Q: What does r2SCAN with HSE06 band edges give for a La-on-Sr substitution (LaSr) in SrSi7P10 in P1 (in the growth that favours it most)?
A: The formation energy with Fermi level at valence band top (charge +1) is -0.45 eV and the formation energy with Fermi level at valence band top (charge 0) is 0.88 eV.

Q: What does r2SCAN on a learned potential's paths give for vacancy-mediated Te self-diffusion in zincblende BeTe (ion charge: -2, path: the easiest)?
A: The migration barrier is 2.27 eV.